| compound | symmetry | method | result | experimental value |
|---|---|---|---|---|
| Ba2LuBiO6 | R-3, #148 | DFT (r2SCAN) | net magnetic moment μ 0.0 μ_B/atom | - |
| chalcopyrite copper gallium ditelluride | I-42d, #122 | GW (G0W0 from HSE06) | theoretical band gap 1.5 eV | band gap = 1.23 eV (chalcopyrite) |
| Cs2Te2 | Pbam | r2SCAN+rVV10 | mass density 4.94 g/cm³; energy above the lowest-energy combination of other phases -43 meV/atom; cohesive energy of the solid 2.74 eV/atom | - |
| Nb2Pt3 | I4/mmm | DFT (r2SCAN) | cell volume per atom 16 Å³/atom | - |